Calculated properties

At the harmonic transition-state theory on RPBE//rev-vdW-DF2 level, splitting of chemisorbed SiHCl₃ into adsorbed SiCl₃ and a hydrogen adatom on Si-terminated NbSi₂(101̄2) (remark: the saddle is mainly another motion than the bond's breaking) shows a log10 of the backward rate constant in s⁻¹ (300 °C, per site at unit coverages) of 4.6 and a log10 of the reaction probability per collision from the gas (300 °C) of -9.8.
According to r2SCAN, a Zn atom (bonded to 4 O; 2.60 Å from the defect) at an O vacancy holding two H (charge +2; as one H on metal and a hydroxyl; the missing O was bonded to 1 Ga and 3 Zn; nearest metals Ga at 1.7 Å, Zn at 2.0 Å, Zn at 2.1 Å, Zn at 2.4 Å and Ga at 3.3 Å) in a-In–Ga–Zn–O with cation ratio In:Ga:Zn = 1:3:6 (remark: such values missed their lab check; a learned potential made the glass; includes a lasting rearrangement of the glass) has a quadrupole coupling C_Q of ⁶⁷Zn of 17.4 MHz and a field-gradient asymmetry η of 0.26.
At the LAK + Landauer transport level, O occupying an interstitial site at the (131) twin boundary of C54-structured TiSi₂ (2.74 solute atoms per nm², with a the shortest axis and c the longest) (remark: the same calculation in r2SCAN missed its lab check on pure metals' clean boundaries; may not be converged) shows a specific resistance added to the clean boundary's of -0.12 fΩ m², a specific resistance of 1.79 fΩ m², a mean electron reflection probability of 52.9 % and a Landauer conductance per area of 0.2959 ×10¹⁵ S/m².
At the r²SCAN-D4/SMD//B3LYP-D4 level, the aqueous cleavage of the Si-Si bond of Si(SiH3)2(OH)-SiH3 (a cluster model of silicon) by HF2⁻ (no further explicit waters, etchant at 1 mol/L, associative path) (remark: this method missed its lab check; with so few waters the separated reactants lie too high, so the etchant seems too reactive) shows a Gibbs energy barrier at 25 °C (largest rise from the reactants or any minimum reached first) of 64.4 kJ/mol and a log10 of the Eyring rate per bond in s⁻¹ (25 °C, 1 mol/L of etchant) of 1.5.